Formula  System  Method  Remark  O 1s binding energy shift without final-state effects, relative to the O average in the defect-free film [eV]  Change in the atom's initial-state O 1s binding energy on introducing the defect [eV]
amorphous In-Zn oxide (In:Zn = 1:5)  O atom (bonded to 4 Zn; 3.02 Å from the defect) at an O vacancy (charge 0; the missing O was bonded to 1 In and 3 Zn; nearest metals Zn at 1.7 Å, Zn at 1.9 Å, Zn at 2.0 Å, In at 2.6 Å and Zn at 3.1 Å)  r2SCAN  not checked against measurements; a learned potential made the glass; it may ionize in a larger cell; with the core hole its sign may differ  -0.10  -0.07